1. orthorhombic monocalcium gallate [Cmcm], at the lattice parameters of CaIn2O4: DSH computed smallest direct gap 3.788 eV
2. tetragonal ordered Mg0.5Hg0.5S [P-4m2], at 1 gigapascals: PBE0@PBE computed band gap 2.86 eV
3. cubic SrAlO3 [Pm-3m], under +1.5% shear between [110] and [001]: DFT-r2SCAN mean distance to the nearest neighbour 2.053 Å, shortest distance from Al to its first shell of neighbours 1.899 Å, longest distance from Al to its first shell of neighbours 1.899 Å
4. rhombohedral AlGa2B2P5 [R3m], at 1.5 gigapascals: DFT-HSE06 computed smallest direct gap 1.994 eV
5. tetragonal Lu2RhNi [P4/mmm]: PET-OMat-S (machine-learned potential) lowest optical phonon at the zone centre (negative if imaginary) 67.25 cm⁻¹
6. orthorhombic AcBr2I [Cmcm], +3% strain along [010], no Poisson relaxation: DFT-PBEsol (remark: without LO-TO splitting) top optical phonon 145 cm-1
7. V3Al4 [Immm]: DFT-HSE06 lowest optical phonon at the zone centre (negative if imaginary) -113.4 cm⁻¹
8. trigonal ZrSn2S2Se4 [P3m1]: r2SCAN+D3(BJ) density 5.230 g/cm³, mean distance to the nearest neighbour 2.647 Å, lattice constant a 3.764 Å, lattice constant c 18.34 Å, mean distance from the Sn site to its 6 nearest neighbours 2.671 Å
9. orthorhombic ordered Si0.5Ge0.5 [Pmma]: GW (G₀W₀@HSE06) computed band gap 1.08 eV; vs observed: Si0.5Ge0.5 (alloy, amorphous): optical gap = 1.43 eV (film, hydrogenated a-Si,Ge:H, about 50 at.% Ge, magnetron sputtered, Tauc plot)
10. Na3H2At [I4/mmm], -2% biaxial strain in the (001) plane: DFT-r2SCAN strain normal to the (001) plane 0.700 %
11. C16 Al2Cu: DFT (LDA) density of states within about 0.4 eV of the Fermi level 0.341 states/eV per atom
12. LaRhNiP2 [I-4m2]: MACE-MPA-0 (machine-learned potential) energy of formation -1.02 eV/atom
13. orthorhombic Na2SICl3Br2 [Fmm2]: DFT-PBEsol mean electron mass 0.36 m_e
14. monoclinic Hf2ZrS4Se2 [Cm]: rVV10 volume 23.9 Å³/atom
15. monoclinic Mg2Hg4Se5S [Cm]: SOGGA energy of formation -0.50 eV/atom
16. orthorhombic Cs2SnP2 [Ibam]: DFT-r2SCAN hole mass (harmonic mean over directions) 1.111 m_e
17. CaZn3O4 [R-3m]: DFT-PBEsol bulk modulus 163 GPa
18. cubic ordered Ta0.25Nb0.75C [Pm-3m]: MACE-MPA-0 (machine-learned potential) longitudinal speed of sound in a polycrystal 8.046 km/s, transverse speed of sound in a polycrystal 4.510 km/s, elastic Debye temperature 664.8 K
19. orthorhombic GaHBr [Immm]: DFT-r2SCAN volume 27.9 Å³/atom
20. tetragonal Zr6Ti4CuAg [I4/mmm]: HISS volume 20.0 Å³/atom
21. tetragonal lithium metaaluminate [I-42d]: DFT-r2SCAN lowest optical phonon at the zone centre (negative if imaginary) 304.4 cm⁻¹
22. orthorhombic ordered Al1.5Ga0.5SbBi [Fmm2], -1% [010] uniaxial strain: DFT-PBEsol (remark: without LO-TO splitting) top optical phonon 316 cm-1
23. rhombohedral Gd6TeO12 [R-3]: DFT-PBEsol elastic Debye temperature 403.9 K
24. Mn5Fe [P-62m], +2.25% shear strain between [11-20] and [1-100]: LAK computed band gap 0.00 eV
25. BaZr2As2 [I4/mmm]: DFT-PBEsol energy of formation -0.96 eV/atom
26. A15 Mo3Sn: N12 volume 16.3 Å³/atom
27. BaRaCaTeO6 [F-43m]: DFT-r2SCAN energy of formation -2.60 eV/atom
28. monoclinic GeZr2O6 [Cm]: TASK mean electron mass 0.83 m_e
29. trigonal Ga4N2AsSb [P3m1]: AM05 computed band gap 0.00 eV
30. cubic Rb2NaZnF6 [Fm-3m]: optPBE-vdW volume 15.7 Å³/atom
31. Ti2SiGe [Amm2]: DFT-PBEsol (remark: without LO-TO splitting) top optical phonon 398 cm-1
32. tetragonal La5Au [P4/mmm]: DFT-HSE06 volume 34.8 Å³/atom